Simulation summary

At the GGA-PBEsol level, AlGaInP3 (P3m1, #156) shows a mean electron mass of 0.19 m_e.
According to GGA-PBE, ordered SrZr0.5Hf0.5O3 (P4/mmm, #123) (at the lattice parameters of Sr2ZrTiO6) has a mean electron mass of 0.49 m_e.
According to GGA-PBEsol, FeY2NaO6 (R-3, #148) (-1.5% uniaxial deformation along [0001]) has a mean electron mass of 1.45 m_e.
At the GGA-PBEsol level, monoclinic InGaO3 (C2/m) (+3% biaxial strain in the (001) plane, other dimensions held) shows a mean electron mass of 0.19 m_e.
According to GGA-PBEsol, GaBaLi3Te4 (P-43m, #215) has a mean electron mass of 0.37 m_e.
According to rev-vdW-DF2, Ge4SSe3 (Pm) (at 2 GPa) has a mean electron mass of 0.19 m_e.
According to GGA-PBEsol, PbZrBa2O6 (P4/mmm, #123) (-1.5% uniaxial deformation along [001]) has a mean electron mass of 0.22 m_e.
At the PBE+D3(BJ) level, ordered Mg0.25Cd0.25Zn0.5S (P3m1, #156) (+0.75% uniaxial deformation along [11-20]) shows a mean electron mass of 0.18 m_e.
At the GGA-PBE level, an isolated sheet of ScBi2SbSe2Te4 (biaxial in-plane strain ε = +3%) shows a mean electron mass of 0.20 m_e.
According to DFT-LDA, MoSeTe (P-6m2, #187) (remark: doubtful) has a mean electron mass of 0.47 m_e.
At the optB88-vdW level, ordered Hf0.25Zr0.75O2 (Cmmm, #65) (at 6 gigapascals) shows a mean electron mass of 0.82 m_e.
At the GGA-PBEsol level, ZrAlYO5 (Amm2, #38) (at 6 gigapascals) shows a mean electron mass of 0.64 m_e.
When unstrained SiC (phase not stated) is measured, the electron mass is 0.6 m_e (mean value). According to GGA-PBE, 21R-silicon carbide ((0001) plane strained biaxially by +2.4%) has a mean electron mass of 0.42 m_e.
According to rSCAN, HfSc4GeSi2O14 (Cm, #8) has a mean electron mass of 2.36 m_e.
At the PBE+D3 level, PbK4CS (R3m, #160) shows a mean electron mass of 1.86 m_e.
At the GGA-PBEsol level, GaAgSeS (I212121, #24) ((001) plane strained biaxially by -3%) shows a mean electron mass of 0.08 m_e.
At the GGA-PBE level, InGaAl2S6 (R3) shows a mean electron mass of 0.13 m_e.
According to PBE+D3(BJ), AlB3N4 (Imm2) (at 2 GPa) has a mean electron mass of 0.71 m_e.
At the GGA-PBE level, Sn3SiO8 (R-3) (+3% uniaxial strain along [11-20]) shows a mean electron mass of 0.14 m_e.
According to WC, KLaTi2O6 (P4/mmm) (remark: doubtful) has a mean electron mass of 0.60 m_e.
At the GGA-PBEsol level, ordered YSc1.5Al0.5N3 (Cm, #8) (remark: doubtful: the gap is so narrow that the bands may be inverted) shows a mean electron mass of 0.19 m_e.
According to GGA-PBE, GeSiN2O (P21) (+2.4% biaxial strain in the (001) plane) has a mean electron mass of 0.41 m_e.
At the GGA-PBE level, ordered LiTa0.5Nb0.5O3 (R3, #146) ((11-20) plane strained biaxially by +2.25%) shows a mean electron mass of 0.99 m_e.
According to vdW-DF-cx, AlB3N3P (Pmm2, #25) has a mean electron mass of 0.47 m_e.
At the WC level, ordered Sn0.5Si0.5C (P-4m2, #115) (+1.6% uniaxial deformation along [100]) shows a mean electron mass of 0.30 m_e.
In experiments on SiO2 (amorphous), the electron mass is 0.5 m_e (film, tunnelling effective mass, thermally grown thin oxide, Fowler-Nordheim tunnelling). At the optB88-vdW level, SiO2 (silica) (Pna21, #33) shows a mean electron mass of 0.55 m_e.
At the PBE+D3 level, ordered Al0.5Ga1.5O3 (R3, #146) ((10-10) plane strained biaxially by +0.8%) shows a mean electron mass of 0.27 m_e.
At the PBE+D3(BJ) level, CsCaBr3 (P63/mmc) shows a mean electron mass of 0.68 m_e.
In experiments on PbSe (Fm-3m) at ambient pressure, the electron mass is 0.3 m_e (density-of-states). According to r2SCAN meta-GGA, clausthalite (lead selenide) (at 4 gigapascals) has a mean electron mass of 0.13 m_e.
According to r2SCAN meta-GGA, an isolated sheet of ordered W0.5Mo0.5Se1.5Te0.5 (uniaxially strained in-plane by +1.5%, normal to a shortest lattice vector) has a mean electron mass of 0.45 m_e.
At the DFT-LDA level, InGaAl2P4 (R3m) (-0.75% uniaxial strain along [0001]) (remark: doubtful) shows a mean electron mass of 0.16 m_e.
At the TASK level, ordered GeS0.5Se0.5 (Pmn21, #31) ((010) plane strained biaxially by -1.2%) shows a mean electron mass of 0.29 m_e.